PBEsol ΔSCF on r2SCAN+rVV10 geometries run on bare RuAl(110), surface Ru atom (bonded to 6 Al and 4 Ru, and to Cl and Mo of the adsorbate; 0.3 Å above the adsorbate-free surface's top heavy atom) beside intact adsorbed MoO2Cl2, coverage 1.00 per nm² (remark: its lab check passed, but had no case like this; partly dissociated, with a bond stretched by over 18%; at best metastable, as a reacted form is lower) finished: XPS chemical shift of Ru 3d5/2 from the substrate component = 0.49 eV